* single gas-phase pair of neutral Ti and Kr atoms, lowest potential curve found, separated-atom asymptote set to zero: scalar-relativistic PBE0 (remark: not checked against measurements) potential energy of interaction with the atoms 2 Å apart 3.024 eV, potential energy of interaction with the atoms 2.2 Å apart 1.413 eV, potential energy of interaction with the atoms 2.4 Å apart 0.665 eV, potential energy of interaction with the atoms 2.6 Å apart 0.339 eV, potential energy of interaction with the atoms 2.8 Å apart 0.201 eV, potential energy of interaction with the atoms 3 Å apart 0.141 eV
* single gas-phase pair of neutral S and Sc atoms, lowest potential curve found, separated-atom asymptote set to zero: scalar-relativistic MP2 (remark: not checked against measurements) potential energy of interaction with the atoms 1 Å apart 74.53 eV, potential energy of interaction with the atoms 1.2 Å apart 31.17 eV, potential energy of interaction with the atoms 1.3 Å apart 19.54 eV, potential energy of interaction with the atoms 1.5 Å apart 5.739 eV, potential energy of interaction with the atoms 1.6 Å apart 1.641 eV, potential energy of interaction with the atoms 1.8 Å apart -3.067 eV
* single gas-phase pair of neutral Pt and Pb atoms, lowest potential curve found, separated-atom asymptote set to zero: scalar-relativistic Hartree-Fock (remark: not checked against measurements; lacks spin-orbit coupling, which matters here) potential energy of interaction with the atoms 2 Å apart 3.401 eV, potential energy of interaction with the atoms 2.2 Å apart 0.448 eV
* single gas-phase pair of neutral N and Mo atoms, lowest potential curve found, separated-atom asymptote set to zero: scalar-relativistic MP2 (remark: not checked against measurements) potential energy of interaction with the atoms 0.3 Å apart 2383.2 eV, potential energy of interaction with the atoms 0.35 Å apart 1618.7 eV, potential energy of interaction with the atoms 0.4 Å apart 1137.1 eV, potential energy of interaction with the atoms 0.45 Å apart 824.0 eV, potential energy of interaction with the atoms 0.5 Å apart 612.0 eV, potential energy of interaction with the atoms 0.6 Å apart 349.4 eV
* single gas-phase pair of neutral F and Te atoms, lowest potential curve found, separated-atom asymptote set to zero: scalar-relativistic ωB97M-V (remark: not checked against measurements) potential energy of interaction with the atoms 1.8 Å apart -3.453 eV
* an isolated pair of neutral K and As atoms, lowest electronic state found, relative to the separate atoms: scalar-relativistic LDA (remark: not checked against measurements) potential energy of interaction with the atoms 1.1 Å apart 71.57 eV, potential energy of interaction with the atoms 1.2 Å apart 46.69 eV, potential energy of interaction with the atoms 1.3 Å apart 30.44 eV, potential energy of interaction with the atoms 1.4 Å apart 19.89 eV, potential energy of interaction with the atoms 1.5 Å apart 13.03 eV, potential energy of interaction with the atoms 1.6 Å apart 8.538 eV
* single gas-phase pair of neutral Li and V atoms, lowest potential curve found, separated-atom asymptote set to zero: scalar-relativistic r2SCAN (remark: not checked against measurements; r2SCAN's free V atom has a configuration that isn't the lowest in CCSD(T)) potential energy of interaction with the atoms 0.5 Å apart 184.7 eV, potential energy of interaction with the atoms 0.6 Å apart 111.3 eV, potential energy of interaction with the atoms 0.7 Å apart 69.83 eV, potential energy of interaction with the atoms 0.8 Å apart 44.03 eV, potential energy of interaction with the atoms 0.9 Å apart 27.80 eV, potential energy of interaction with the atoms 1 Å apart 17.85 eV
* single gas-phase pair of neutral Ni and Cd atoms, lowest potential curve found, separated-atom asymptote set to zero: scalar-relativistic CCSD(T) (remark: not checked against measurements) potential energy of interaction with the atoms 1.8 Å apart 4.159 eV, potential energy of interaction with the atoms 2 Å apart 1.277 eV, potential energy of interaction with the atoms 2.2 Å apart 0.145 eV, potential energy of interaction with the atoms 2.4 Å apart -0.220 eV